Computed values

Within r²SCAN+rVV10, WMo2Te4Se2 (P-6m2) is found to have an electron effective mass m* of 0.46 m₀.